First-principles data

Task: estimate the r²SCAN result for monoclinic Ti2PdIn (P2_1/m, #11).
Answer: elastic constant (C11) 191 GPa, elastic constant (C12) 84.3 GPa, elastic constant (C13) 98.1 GPa, elastic constant (C22) 243 GPa, elastic constant (C23) 70.2 GPa and elastic constant (C33) 199 GPa

Task: estimate the r²SCAN result for orthorhombic CaNiSi3 (Cmmm, #65).
Answer: elastic constant (C11) 208 GPa, elastic constant (C12) 63.6 GPa, elastic constant (C13) 39.8 GPa, elastic constant (C22) 264 GPa, elastic constant (C23) 48.5 GPa and elastic constant (C33) 177 GPa

Task: estimate the r²SCAN result for tetragonal Ti5SnSb2 (I4/mcm, #140).
Answer: elastic constant (C11) 221 GPa, elastic constant (C12) 111 GPa, elastic constant (C13) 61.1 GPa, elastic constant (C33) 205 GPa, elastic constant (C44) 40.2 GPa and elastic constant (C66) 81.0 GPa

Q: What does r²SCAN give for monoclinic Ca2Nb3O8 (C2/m, #12)?
A: The elastic constant (C44) is 21.7 GPa, the elastic constant (C55) is 68.6 GPa, the elastic constant (C66) is 29.9 GPa, the elastic constant (C15) is -0.3 GPa, the elastic constant (C25) is -5.5 GPa and the elastic constant (C35) is -11.9 GPa.

Task: estimate the r²SCAN result for monoclinic Ca3Ge2P4 (P2_1/c, #14).
Answer: elastic constant (C44) 50.2 GPa, elastic constant (C55) 48.8 GPa, elastic constant (C66) 40.1 GPa, elastic constant (C15) -9.7 GPa, elastic constant (C25) 8.5 GPa and elastic constant (C35) -1.6 GPa

Q: What does r²SCAN give for monoclinic Rh3Zn8 (C2/m, #12)?
A: The elastic constant (C11) is 201 GPa, the elastic constant (C12) is 136 GPa, the elastic constant (C13) is 109 GPa, the elastic constant (C22) is 176 GPa, the elastic constant (C23) is 147 GPa and the elastic constant (C33) is 195 GPa.

Task: estimate the r2SCAN+rVV10 result for monoclinic Pd2AuTe4 (C2/m, #12).
Answer: elastic constant (C11) 86.7 GPa, elastic constant (C12) 55.4 GPa, elastic constant (C13) 60.5 GPa, elastic constant (C22) 113 GPa, elastic constant (C23) 67.3 GPa and elastic constant (C33) 106 GPa

Task: estimate the r²SCAN result for orthorhombic Ti3VRh2 (Cmmm, #65).
Answer: elastic constant (C44) 73.6 GPa, elastic constant (C55) 69.4 GPa and elastic constant (C66) 109 GPa